formula & symmetry & case & functional & result \\
\hline
strontium iron boride SrFeB & P4/nmm & (100) slab, 5.5 Å thick film & optB88-vdW & density of states within about 0.2 eV of the Fermi level 0.901 states/eV per atom; spin polarisation near the Fermi level -32.15 %; largest spin moment on one atom 1.010 μB \\
Ni3Ti-type TiPt₃ (0001) & - & 11.2 Å thick film & r2SCAN+D3(BJ)-ATM+SOC & density of states within about 0.2 eV of the Fermi level 0.553 states/eV per atom \\
intermetallic Ni₄Cu & I4/m & - & BEEF-vdW & density of states within about 0.2 eV of the Fermi level 1.351 states/eV per atom; spin polarisation near the Fermi level -73.32 %; largest spin moment on one atom 0.528 μB \\
Ru₃PtGeSi₃ & - & (110)-oriented slab, thickness ≈ 11 Å, V substituted for the outermost Si & EV93 & density of states within about 0.2 eV of the Fermi level 0.549 states/eV per atom; spin polarisation near the Fermi level 13.75 %; largest spin moment on one atom 1.269 μB \\